| compound | symmetry | system | method | remark | result |
|---|---|---|---|---|---|
| ZrC | Fm-3m | Li diffusing by the vacancy mechanism, Zr-site substitutional–vacancy pair, vacancy also on the Zr site | RPBE on r²SCAN geometries | not checked against measurements | binding energy of the solute–vacancy pair (positive values mean binding) 2.93 eV |
| SiO₂ film on the GaN(1-100) substrate | - | Ga atom (bonded to 3 N at 1.96 to 1.97 Å and 1 Ga at 2.85 Å; 1.9 Å from the defect's centre; 3.7 Å into the GaN from the interface) at an N vacancy (charge 0; spin moment 1 μB; 4.4 Å into the GaN from the interface) in a stack | r²SCAN ΔSCF on HSE06 geometries | atoms' shifts narrowly missed their lab check; one small model of the interface; the mean of any spin-split line | EB(Ga 2p, with defect) − EB(Ga 2p, same atom without defect) -0.24 eV |
| surface reaction CCCHO* + O* ⟶ CCCO* + OH* on the Rh(100) slab | - | - | r²SCAN+rVV10//rev-vdW-DF2 | not checked against measurements | surface reaction energy ΔE, each adsorbate in its own cell 0.17 eV |
| wurtzite GaN | P6₃mc | Na incorporated on the Ga sublattice (Na_Ga), q = +1, 3 unpaired spins | r2SCAN | - | Na off-site displacement Δr 0.03 angstrom |